Crystal & Space group & Case & Functional & Remark & Result \\
\hline
FeMn$_{4}$Ta$_{5}$ & P4/mmm & - & HISS & doubtful & density of states within about 0.2 eV of the Fermi level 0.216 states/eV per atom \\
CGeSi$_{6}$ & R3m & (11$\bar{2}$0) face, 7.4 Å slab & GGA-PBEsol & - & density of states within about 0.2 eV of the Fermi level 0.252 states/eV per atom \\
MgSc3Pd2 & P4/mmm & (110) surface, 9.5 Å film & r2SCAN meta-GGA & - & density of states within about 0.2 eV of the Fermi level 0.878 states/eV per atom \\
AgCd & Pm$\bar{3}$m & (110) face, 7.0 Å slab & r2SCAN meta-GGA & doubtful & density of states within about 0.2 eV of the Fermi level 0.352 states/eV per atom \\
FeNi6 & R-3 & - & HISS & - & density of states within about 0.2 eV of the Fermi level 0.280 states/eV per atom; spin polarisation near the Fermi level -31.17 %; largest spin moment on one atom 3.433 μB \\
CaCo2Si2 & I4/mmm & (100) surface, 7.7 Å film & HSE06 hybrid DFT & - & density of states within about 0.2 eV of the Fermi level 0.385 states/eV per atom \\
AgCu2 & P-3m1 & - & HSE06 hybrid DFT & - & density of states within about 0.2 eV of the Fermi level 0.226 states/eV per atom; mean Fermi velocity 14.58 10⁵ m/s \\
AlFe$_{2}$ & I4/mmm & - & r²SCAN+rVV10 & - & density of states within about 0.2 eV of the Fermi level 0.419 states/eV per atom; mean Fermi velocity 5.629 10⁵ m/s; spin polarisation near the Fermi level -22.88 %; largest spin moment on one atom 2.633 μB \\
Cr$_{2}$RuV$_{3}$ & P4/mmm & (101) face, 5.5 Å slab & r²SCAN+rVV10 & - & density of states within about 0.2 eV of the Fermi level 0.936 states/eV per atom \\
SrPdAuAs2 & P4/nmm & (100) surface, 4.5 Å film & vdW-DF3-opt1 & doubtful & density of states within about 0.2 eV of the Fermi level 0.394 states/eV per atom \\
Ca$_{2}$Ga$_{6}$Zn & C2/m & (110) face, 5.0 Å slab & r²SCAN+D3(BJ) & doubtful & density of states within about 0.2 eV of the Fermi level 0.360 states/eV per atom \\
Fe$_{4}$Hf$_{5}$Nb & P4/mmm & (110) face, 4.4 Å slab & HSE06 hybrid DFT & doubtful & density of states within about 0.2 eV of the Fermi level 0.663 states/eV per atom \\
AlNi$_{3}$ & Pmmn & (001) face, 4.3 Å slab & r2SCAN meta-GGA & - & density of states within about 0.2 eV of the Fermi level 1.305 states/eV per atom \\
GaRhTiV & F$\bar{4}$3m & (110) face, 6.5 Å slab & GGA-PBEsol & - & density of states within about 0.2 eV of the Fermi level 0.995 states/eV per atom; spin polarisation near the Fermi level 13.94 %; largest spin moment on one atom 2.022 μB \\
CaN$_{6}$Zr$_{5}$ & - & (010) thin film, parent-cubic {110} orientation, thickness of about 15 Å, with replacement of the outermost nitrogen by carbon & GGA-PBEsol & - & density of states within about 0.2 eV of the Fermi level 0.402 states/eV per atom \\
Ti$_{3}$W & Cmcm & (001) face, 8.8 Å slab & HSE06 hybrid DFT & - & density of states within about 0.2 eV of the Fermi level 0.686 states/eV per atom \\
CuLa$_{2}$Mg$_{4}$Pt & Amm2 & (010) face, 10.8 Å slab & GGA-PBEsol & - & density of states within about 0.2 eV of the Fermi level 0.713 states/eV per atom \\
InPdZr$_{6}$ & I4/mmm & (100) face, 8.8 Å slab & WC & - & density of states within about 0.2 eV of the Fermi level 1.228 states/eV per atom \\
AuCu$_{2}$Rh & P4/mmm & (110) face, 3.9 Å slab & HSE06 hybrid DFT & doubtful: the k-mesh, or the interpolation on it, may be too coarse & density of states within about 0.2 eV of the Fermi level 0.311 states/eV per atom \\
C$_{6}$TiZr$_{5}$ & C2/m & (100) face, 13.8 Å slab & HSE06 hybrid DFT & - & density of states within about 0.2 eV of the Fermi level 0.101 states/eV per atom \\
Al$_{2}$LaPt$_{3}$ & Cmcm & (110) face, 19.0 Å slab & SCAN+rVV10 & - & density of states within about 0.2 eV of the Fermi level 0.461 states/eV per atom \\
Ca3YZr2N6 & C2/m & (010) surface, 5.0 Å film & r2SCAN meta-GGA & - & density of states within about 0.2 eV of the Fermi level 0.590 states/eV per atom \\
CuGe & P63/mmc & (11-20) surface, 11.3 Å film & mBEEF & - & density of states within about 0.2 eV of the Fermi level 0.379 states/eV per atom \\
Fe$_{2}$MnNiPt$_{2}$ & P4/mmm & - & GGA-PBEsol & not the ground state & density of states within about 0.2 eV of the Fermi level 0.858 states/eV per atom; spin polarisation near the Fermi level -42.21 %; largest spin moment on one atom 3.504 μB \\
Au$_{3}$Bi$_{2}$Mg$_{8}$ & Cmmm & (010) face, 7.3 Å slab & r2SCAN meta-GGA & - & density of states within about 0.2 eV of the Fermi level 0.453 states/eV per atom \\
AuHf$_{4}$S$_{8}$ & F$\bar{4}$3m & (001) face, 5.2 Å slab & WC & - & density of states within about 0.2 eV of the Fermi level 0.479 states/eV per atom \\
As$_{2}$Ni$_{7}$Te & I4/mmm & (100) face, 5.7 Å slab & GGA-PBEsol & - & density of states within about 0.2 eV of the Fermi level 0.824 states/eV per atom \\
C$_{4}$MoTi$_{3}$ & R$\bar{3}$m & (11$\bar{2}$0) face, 7.6 Å slab & rev-vdW-DF2 & - & density of states within about 0.2 eV of the Fermi level 0.389 states/eV per atom \\
Ag3Te & P63/mmc & - & optB86b-vdW & - & density of states within about 0.2 eV of the Fermi level 0.200 states/eV per atom \\
AuCuInPt & I$\bar{4}$m2 & - & GGA-PBEsol & - & density of states within about 0.2 eV of the Fermi level 0.280 states/eV per atom; mean Fermi velocity 9.903 10⁵ m/s; shear modulus (Hill average) 38.77 GPa; Young's modulus (Hill average) 108.2 GPa; elastic constant C11 201.0 GPa; elastic constant C12 168.0 GPa \\
La3Ru2Cu4 & C2/m & (001) surface, 8.0 Å film & optB86b-vdW & - & density of states within about 0.2 eV of the Fermi level 0.447 states/eV per atom \\
AuPtW & P4/nmm & (100) face, 5.5 Å slab & r²SCAN+SOC & - & density of states within about 0.2 eV of the Fermi level 0.664 states/eV per atom \\